First-principles data

1. WMoO6 [Pc], point defect Nb(W), on 1 of 4 sublattice sites: r2SCAN+rVV10 (remark: doubtful: the moment doesn't fit the electron count, so bands are partly filled on this k-mesh) net spin moment of the cell 0.555 μB, largest spin moment on one atom 0.060 μB
2. monoclinic FePO4, point defect Co(Fe), on 1 of 4 sublattice sites: PBE net spin moment of the cell 19 μB, largest spin moment on one atom 4.172 μB